Computed values

[r²SCAN] NdP2Ru2 (001) surface in I4/mmm, terminated by P over 2 Ru: workfunction = 5.00 eV
[r²SCAN] Ru6Si5Zn (011) surface in Immm, terminated by Zn over Ru: workfunction = 4.18 eV
[r²SCAN] RhScZn4 (110) surface in F-43m, terminated by 2 Zn over ScRhZn2: workfunction = 4.02 eV
[r²SCAN] AuSnY (10-12) surface in P63mc, terminated by a half layer of Au over Sn: workfunction = 3.60 eV
[r²SCAN] YCuZn in C2/m, (20-1) surface, ending in Y over Zn: workfunction = 2.98 eV
[r²SCAN] B2LaRh3 (0001) surface in P6/mmm, terminated by a half layer of Rh over LaB2: workfunction = 3.98 eV
[r²SCAN] YGe2 in Cmcm, (110) surface, ending in Ge over Ge and Y: workfunction = 4.19 eV
[r²SCAN] CuV6O15 in P-1, (010) surface, ending in Cu over 2 O, Cu, 2 O, 3 O, O, 2 V, 2 O and V: workfunction = 6.62 eV
[r²SCAN] YHfRu2 in P4/mmm, (110) surface, ending in YHfRu2 over YHfRu2: workfunction = 3.84 eV
[r²SCAN] MnTa5 (001) surface in P4/mmm, terminated by Ta over Mn: workfunction = 4.25 eV
[r²SCAN] GeHf (100) surface in Fm-3m, terminated by GeHf over GeHf: workfunction = 4.40 eV
[r²SCAN] silver subfluoride (Ag2F), (10-10)-oriented surface, terminated by a half layer of F over Ag: workfunction = 5.02 eV
[r²SCAN] GeLaPRu2 (001) surface in I4mm, terminated by a half layer of La over Ge: workfunction = 2.02 eV
[r²SCAN] Ir2Zr (110) surface in Fd-3m, terminated by a half layer of Ir over ZrIr: workfunction = 4.45 eV
[r²SCAN] B2GeIr5Mg2 (100) surface in P4/mbm, terminated by B over Ir: workfunction = 5.17 eV
[r2SCAN+rVV10] wurtzite BiIn (10-11) surface, terminated by a half layer of In over In and Bi: workfunction = 4.44 eV
[r2SCAN+rVV10] BaAgAuBi2 in P21/m, (001) surface, ending in Ba over Bi: workfunction = 2.66 eV
[r²SCAN] Sc2RuIn in P4/mmm, (101) surface, ending in half a plane of In over Sc: workfunction = 3.50 eV
[r²SCAN] AlC2TiW2 (0001) surface in P63/mmc, terminated by Al over W: workfunction = 4.48 eV
[r²SCAN] C4Sc3 (001) surface in P4/mnc, terminated by 4 Sc over C: workfunction = 2.64 eV
[r2SCAN+rVV10] CrW2Te2Se4 in Pc, (100) surface, ending in Se over W, Se and Se: workfunction = 4.77 eV
[r²SCAN] Cr4InMgSe8 (110) surface in F-43m, terminated by a half layer of Se over Cr, Cr, 2 Se and MgInCr2Se4: workfunction = 5.02 eV
[r²SCAN] AgCu4Ho (111) surface in F-43m, terminated by Ho over Cu: workfunction = 3.15 eV
[r²SCAN] ScCo2 in Fd-3m, (100) surface, ending in half a plane of Sc over 2 Co: workfunction = 3.53 eV